r²SCAN predicts that Sc<sub>4</sub>InC<sub>2</sub>Pb [No. 187] has a bulk modulus K of 93 GPa.

SevenNet-0 (machine-learned potential) predicts that NiAgCu6 [P2/m] has a bulk modulus K of 135 GPa.

PET-MAD-S 1.6 (machine-learned potential) predicts that Sn<sub>2</sub>Hg<sub>2</sub>SeTe<sub>3</sub> [No. 166] has a bulk modulus K of 45 GPa.

PET-MAD-S 1.6 (machine-learned potential) predicts that Mg<sub>3</sub>HgTi<sub>4</sub>N<sub>8</sub> [No. 1] has a bulk modulus K of 136 GPa.

r²SCAN predicts that Cd2MnPN4 [Amm2] (on the lattice of Zn2MnPN4) has a bulk modulus K of 309 GPa.

r²SCAN predicts that LuAg<sub>5</sub> [No. 12] has a bulk modulus K of 93 GPa.

PET-OMat-S (machine-learned potential) predicts that Pb8Si7C [R3m] has a bulk modulus K of 44 GPa.

PBEsol predicts that KSbTe<sub>2</sub> [No. 160] has a bulk modulus K of 29 GPa.

SevenNet-l3i5 (machine-learned potential) gives BiNiO<sub>3</sub> [No. 74] (remark: doubtful: it relaxed to a cell whose proportions differ from the given one's by over 8%) a bulk modulus K of 65 GPa.

PET-OMat-S (machine-learned potential) gives MnAlSi [No. 129] a bulk modulus K of 142 GPa.

PBEsol predicts that Cu<sub>2</sub>ZnGaTe<sub>4</sub> [No. 40] has a bulk modulus K of 57 GPa.

PBEsol gives Mg7CuO8 [P4/mmm] a bulk modulus K of 163 GPa.

PBEsol predicts that Al<sub>3</sub>Te<sub>2</sub>Se<sub>2</sub> [No. 12] (constrained to the Sc<sub>3</sub>Te<sub>2</sub>Se<sub>2</sub> lattice) has a bulk modulus K of 38 GPa.

Stillinger-Weber (force field) gives ordered Cd<sub>0.5</sub>Hg<sub>0.5</sub>Se [No. 160] a bulk modulus K of 53 GPa.

r²SCAN predicts that Co<sub>2</sub>Cu<sub>7</sub> [No. 162] has a bulk modulus K of 171 GPa.

MACE-MPA-0 (machine-learned potential) predicts that LiAgCrO<sub>4</sub> [No. 82] has a bulk modulus K of 32 GPa.

PBEsol gives NbRh<sub>2</sub>Co [No. 123] a bulk modulus K of 274 GPa.

PBEsol predicts that Y<sub>2</sub>Mn<sub>3</sub>OsSi<sub>4</sub> [No. 115] has a bulk modulus K of 154 GPa.

HSE06+D3 predicts that IrSeF [No. 156] has a bulk modulus K of 48 GPa.

PBEsol predicts that Ti3Fe2Ag [P4/mmm] has a bulk modulus K of 163 GPa.

PBEsol gives Ta3Co4Ge2Si2 [Immm] a bulk modulus K of 231 GPa.

PBEsol predicts that RbCs5As2 [P3m1] has a bulk modulus K of 11 GPa.

PET-OMat-S (machine-learned potential) gives Mn<sub>3</sub>CoPtNi<sub>7</sub> [No. 25] a bulk modulus K of 154 GPa.

r²SCAN predicts that Sr<sub>2</sub>AuCuP<sub>2</sub> [No. 187] has a bulk modulus K of 71 GPa.